formula	symmetry	case	method	result
scandium indium nitride (ScInN2)	R-3m	-2.4% (0001) biaxial strain, out-of-plane dimension fixed	PET-OMat-S (machine-learned potential)	energy relative to the unstrained structure 20.54 meV atom⁻¹; mean in-plane stress σ∥ (positive = tensile) -11.82 GPa
CaH4MgO4	-	sheet, at the lattice parameters of CaH4CdO4	HSE03	electron affinity (EA) 1.23 eV
ruthenium cobalt iridium silicide (RuCo2IrSi8)	Pmmm	under 12 GPa pressure	PBEsol	a 3.674 Å; b 5.717 Å; c-axis lattice parameter 7.384 Å; ρ 6.807 g/cm^3; mean distance to the closest neighbouring atom 2.277 Å; average nearest-neighbor distance at the 8-coordinate Ir site 2.424 Å
Ti2PtZn	P4mm	-	MACE-MPA-0 (machine-learned potential)	formation enthalpy -0.52 eV per atom